Computed values

Within PBE, Au4BiPb (F-43m, no. 216) (remark: doubtful: it includes the strain energy of another functional's geometry) is found to have an alloy formation enthalpy from the Fd-3m parent compounds Au2Pb and Au2Bi of -5.551 meV per atom.